With PW91, we obtain for a (110) film of PtAu (about 12 Å thick ({100} on the underlying cubic axes), with Ag for the outermost Au) (remark: doubtful) an average DOS within approximately ±0.2 eV of the Fermi level of 0.785 states/eV per atom.
Calculations on Ba2TiMnSb4 [I-4m2] with PET-OMat-S (machine-learned potential) yield a formation energy of -0.58 eV atom⁻¹.
With DFT-PBE, we obtain for the zinc-blende Si0.5Ge0.5 (110) surface [F-43m] (6.0 Å film with H-terminated surfaces) an IP of 4.75 eV.
Calculations on the B20 cobalt monogermanide (001) surface (7.0 Å thin film) with PBE+rVV10L yield a work function φ of 4.56 eV.
Calculations on the (100) surface of marcasite-type RuAs2 [Pnnm] (8.1 Å film) with DFT-PBEsol yield a surface energy of 2.29 J/m^2.
Calculations on the Al3Ga3As4Sb2 (010) surface [Cm] (6.3 Å thin film) with SevenNet-0 (machine-learned potential) yield a surface energy of 0.60 J/m^2.
Calculations on In substituting for Zn (site 1 of 2) in 4H-ZnS [P63mc] (25% In) with DFT-PBEsol (remark: doubtful) yield a theoretical largest gap near E_F of 0.555 eV. Experiment gives undoped ZnS (4H, P63mc) a band gap of 3.85 eV.
With DFT-PBEsol, we obtain for the neutral tantalum vacancy (site 3 of 3) in ZrTa2C3 [P2/m] (24-atom simulation cell, with respect to the elemental phases) a formation energy of 6.26 eV.